Calculations on Ag3MnO4 in C2/m with r2SCAN+U yield a mean Bader charge (Ag) of 0.72 e, a mean Bader charge (Mn) of 2.00 e and a mean Bader charge (O) of -1.04 e. With DFT (r2SCAN), we obtain for BaBO2(OH) in P2_1/c a mean Bader charge (Ba) of 1.66 e, a mean Bader charge (H) of 0.64 e, a mean Bader charge (B) of 2.40 e and a mean Bader charge (O) of -1.56 e. With DFT (r2SCAN), we obtain for NbRhAuZn in P4mm a mean Bader charge (Nb) of 1.13 e, a mean Bader charge (Rh) of -0.82 e, a mean Bader charge (Au) of -0.76 e and a mean Bader charge (Zn) of 0.45 e. Calculations on Zr3Ti3Ge2Si in P-62m with DFT (r2SCAN) yield a mean Bader charge (Zr) of 1.21 e, a mean Bader charge (Ti) of 0.96 e, a mean Bader charge (Ge) of -2.02 e and a mean Bader charge (Si) of -2.47 e. Calculations on BaGeO3 in P-62m with DFT (r2SCAN) yield a mean Bader charge (Ba) of 1.63 e, a mean Bader charge (Ge) of 2.42 e and a mean Bader charge (O) of -1.35 e. Calculations on Hf2ZnAs in P2_1/m with DFT (r2SCAN) yield a mean Bader charge (Hf) of 1.36 e, a mean Bader charge (Zn) of -1.07 e and a mean Bader charge (As) of -1.65 e. Calculations on Gd3Fe5O12 in Ia-3d with r2SCAN+U yield a mean Bader charge (Gd) of 2.19 e, a mean Bader charge (Fe) of 1.84 e and a mean Bader charge (O) of -1.32 e. With r2SCAN+rVV10, we obtain for Ba(NH3)2Se2 in P-1 a mean Bader charge (Ba) of 1.50 e, a mean Bader charge (N) of -1.17 e, a mean Bader charge (H) of 0.38 e and a mean Bader charge (Se) of -0.73 e. With DFT (r2SCAN), we obtain for Hf3NbAl2C2 in P3m1 a mean Bader charge (Hf) of 1.55 e, a mean Bader charge (Nb) of 1.07 e, a mean Bader charge (Al) of -0.73 e and a mean Bader charge (C) of -2.13 e. With DFT (r2SCAN), we obtain for Pb13O10Br6 in C2/c a mean Bader charge (Pb) of 1.27 e, a mean Bader charge (O) of -1.24 e and a mean Bader charge (Br) of -0.70 e. With r2SCAN+rVV10, we obtain for ZnMnTeSe in R3m a mean Bader charge (Zn) of 0.64 e, a mean Bader charge (Mn) of 1.10 e, a mean Bader charge (Te) of -0.69 e and a mean Bader charge (Se) of -1.05 e. Calculations on NbSeCl3 in P2/c with r2SCAN+rVV10 yield a mean Bader charge (Nb) of 1.91 e, a mean Bader charge (Se) of -0.19 e and a mean Bader charge (Cl) of -0.57 e. With DFT (r2SCAN), we obtain for Au5Zn2Ga2 in C2/m a mean Bader charge (Au) of -0.53 e, a mean Bader charge (Zn) of 0.58 e and a mean Bader charge (Ga) of 0.74 e. With r2SCAN+rVV10, we obtain for RhH2F6 in C2/c a mean Bader charge (Rh) of 1.97 e, a mean Bader charge (H) of 0.76 e and a mean Bader charge (F) of -0.58 e. Calculations on MnTeS2 in P2/m with r2SCAN+rVV10 yield a mean Bader charge (Mn) of 1.33 e, a mean Bader charge (Te) of 0.08 e and a mean Bader charge (S) of -0.70 e. With DFT (r2SCAN), we obtain for Y3Mg3CuZnGa in P-6 a mean Bader charge (Y) of 1.50 e, a mean Bader charge (Mg) of 1.26 e, a mean Bader charge (Cu) of -3.16 e, a mean Bader charge (Zn) of -2.41 e and a mean Bader charge (Ga) of -2.70 e.